{"compound": "amorphous phase of InGaZnO4 (270 K/ps quench)", "system": "O atom (bonded to 2 Ga and 1 Zn; 3.85 Å from the defect) at an O vacancy (charge +2; the missing O was bonded to 1 Ga and 2 Zn; nearest metals Ga at 2.0 Å, Ga at 3.0 Å, Zn at 3.0 Å, Zn at 3.0 Å and Ga at 3.1 Å)", "method": "r2SCAN", "remark": "not checked against measurements; a learned potential made the glass; includes a lasting rearrangement of the glass; without the cell's charged background, about 0.2 eV higher per unit of positive charge; with the core hole its sign may differ", "initial-state O 1s binding-energy shift (relative to its element's mean in the defect-free film) [eV]": 0.45, "initial-state O 1s binding-energy shift (relative to the same atom without the defect) [eV]": 0.20}